We ran r2SCAN+D3(BJ)-ATM on rhombohedral Zn₂Sc₃InO₈ (zinc scandium indium oxide) (space group No. 166) (remark: without LO-TO splitting) and found that its ω_max(Γ) is 630 1/cm.

When gamma-InSe (space group No. 160) is calculated with HSE06+D3(BJ), the volume per atom is 28 Å³ per atom.

When tetragonal Sr₂ScTaO₆ (strontium scandium tantalum oxide) (space group No. 123) (lattice parameters set to Ba₂ScTaO₆ values) is calculated with LAK, the calculated energy gap is 3.6 eV.

When CdAl3N (space group Pm-3m) is calculated with r2SCAN, the min. optical phonon freq. at Γ (imag. as negative) is 117.6 1/cm.